First-principles data

At the r2SCAN+rVV10 level, tetragonal Ba2PdBi5 [#107] (remark: metallic, and in good metals electrons carry most of the heat) shows a K/μ of 2.80, a speed of longitudinal sound waves of 2.45 km s⁻¹, a transverse wave speed cT of 1.21 km s⁻¹, an average sound velocity of 1.36 km s⁻¹, a Debye temperature θD of 124 K and a minimum lattice thermal conductivity of 0.26 W/mK.
At the r²SCAN level, orthorhombic Mg2GaSbN4 [#31] shows a K/μ of 1.92, a speed of longitudinal sound waves of 7.12 km s⁻¹, a transverse wave speed cT of 3.95 km s⁻¹, an average sound velocity of 4.39 km s⁻¹, a Debye temperature θD of 559 K and a minimum lattice thermal conductivity of 1.5 W/mK.
According to r²SCAN, tetragonal ordered Ni3Ge0.75Si0.25 [#123] (remark: metallic, and in good metals electrons carry most of the heat) has a K/μ of 2.20, a speed of longitudinal sound waves of 6.25 km s⁻¹, a transverse wave speed cT of 3.32 km s⁻¹, an average sound velocity of 3.71 km s⁻¹, a Debye temperature θD of 499 K and a minimum lattice thermal conductivity of 1.5 W/mK.
According to r²SCAN, double perovskite LiNd2IrO6 has a K/μ of 2.18, a speed of longitudinal sound waves of 4.96 km s⁻¹, a transverse wave speed cT of 2.65 km s⁻¹, an average sound velocity of 2.96 km s⁻¹, a Debye temperature θD of 384 K and a minimum lattice thermal conductivity of 1.1 W/mK.